1. Sc6BiAs3P2 (space group C2/m, #12): r²SCAN permittivity at 633 nm (ε1) 8.9, permittivity at 633 nm (ε2) 14